Calculated properties

formula	functional	work of separation [J/m²]	shortest distance across [Å]	contact potential [eV]
IrSi(101) [Pnma]/V2AlC(0001) [P6_3/mmc] junction, coincidence cell 2	r2SCAN+rVV10	4.73	2.33	0.186